## Ga3Al3P4As2 (Pmm2), -1% uniaxial strain along [010]
HSE06@PBE results
calculated band gap: 2.0 eV